DFT results

Compound, Space group, System, Method, Surface formation energy [J m-2]
Sc-Au-Zn-Ga compound Sc2Au4ZnGa, R-3m, "(10-10) surface plane, 5.3 Å thick layer", PET-OMAD-S (machine-learned potential), 1.00